## tetragonal Ga5As4Sb (space group I-4), neutral As self-interstitial, 40 atoms/cell
r²SCAN results
largest displacement magnitude among host-lattice atoms: 1.038 Å

## trigonal MgZn5SeTe5 (space group P3m1), neutral Zn self-interstitial, 36 atoms/cell
PBEsol results
largest displacement magnitude among host-lattice atoms: 0.196 Å

## orthorhombic Sr7Pd2Ag2 (space group Imm2), neutral Sr vacancy (next to 3 Ag and 2 Pd), 33 atoms/cell
r²SCAN results
remark: doubtful: a label or description may not fit the structure that was computed
largest displacement magnitude among host-lattice atoms: 3.435 Å

## Na2SnF6 (space group P42/mnm), neutral F interstitial, 36-atom cell
r²SCAN results
largest displacement magnitude among host-lattice atoms: 0.529 Å

## orthorhombic In7AlSb8 (space group Amm2), neutral In self-interstitial, 32 atoms/cell
r²SCAN results
largest displacement magnitude among host-lattice atoms: 0.235 Å

## SiSn (space group Fmmm), neutral Li interstitial, 48-atom cell
r²SCAN results
largest displacement magnitude among host-lattice atoms: 0.092 Å

## triclinic Ca3Ga3Si (space group P-1), neutral Ga vacancy (next to 2 Ga), 28 atoms/cell
r²SCAN results
largest displacement magnitude among host-lattice atoms: 0.268 Å

## vacancy-ordered double perovskite Rb2TiBr6, neutral Br self-interstitial, 36 atoms/cell
r²SCAN results
largest displacement magnitude among host-lattice atoms: 1.880 Å

## Ba2BiTaO6 (space group R-3), neutral O interstitial, 40-atom cell
r²SCAN results
largest displacement magnitude among host-lattice atoms: 0.768 Å

## orthorhombic RbAgZnS2 (space group Cmme), neutral S on the Ag site, 40 atoms/cell
r²SCAN results
largest displacement magnitude among host-lattice atoms: 0.255 Å

## tetragonal WCr2PtN (space group P4/mmm), neutral C at an interstitial site, 40 atoms/cell
PBEsol results
largest displacement magnitude among host-lattice atoms: 0.143 Å

## triclinic SrAs2S4 (space group P1), neutral Cu at an interstitial site, 35 atoms/cell
r²SCAN results
largest displacement magnitude among host-lattice atoms: 0.520 Å

## trigonal LaIrSbO6 (space group P312), neutral F at an interstitial site, 27 atoms/cell
r²SCAN results
largest displacement magnitude among host-lattice atoms: 0.752 Å

## triclinic Y3CuAl3 (space group P-1), neutral Al vacancy (next to 2 Al), 28 atoms/cell
r²SCAN results
largest displacement magnitude among host-lattice atoms: 0.052 Å

## tetragonal Ca2HfPt4Ga3 (space group P-4m2), neutral Hf self-interstitial, 30 atoms/cell
r²SCAN results
largest displacement magnitude among host-lattice atoms: 1.668 Å

## monoclinic BaLaFeBiO6 (space group Cm), neutral H at an interstitial site, 30 atoms/cell
r²SCAN results
largest displacement magnitude among host-lattice atoms: 0.360 Å

## trigonal NaNiO6I (space group P312), neutral Ni self-interstitial, 27 atoms/cell
r²SCAN results
largest displacement magnitude among host-lattice atoms: 0.264 Å

## Y4FeGa12 (space group Im-3m), neutral Ga vacancy (5-fold site), 34-atom cell
r²SCAN results
largest displacement magnitude among host-lattice atoms: 0.102 Å

## In5AlP5As (space group Cm), neutral O interstitial, 36-atom cell
HSE06 results
largest displacement magnitude among host-lattice atoms: 0.492 Å

## Ba2Pd6AlB (space group C2/m), neutral H interstitial, 30-atom cell
r²SCAN results
largest displacement magnitude among host-lattice atoms: 0.076 Å

## monoclinic AcCN2F (space group P21/m), neutral C self-interstitial, 40 atoms/cell
HSE06 results
largest displacement magnitude among host-lattice atoms: 0.807 Å

## hexagonal Ti2VC (space group P63/mmc), neutral vanadium on the Ti site, 32 atoms/cell
r²SCAN results
remark: doubtful: the cells may differ in a second way, such as a distortion that only some of them made, so their differences needn't come from the stated change
largest displacement magnitude among host-lattice atoms: 0.189 Å

## rhombohedral Mg2Cd2SeTe3 (space group R3m), neutral Se self-interstitial, 32 atoms/cell
HSE06 results
largest displacement magnitude among host-lattice atoms: 1.332 Å

## orthorhombic La2Au3Al4Si2 (space group Cmmm), neutral B at an interstitial site, 33 atoms/cell
r²SCAN results
largest displacement magnitude among host-lattice atoms: 0.608 Å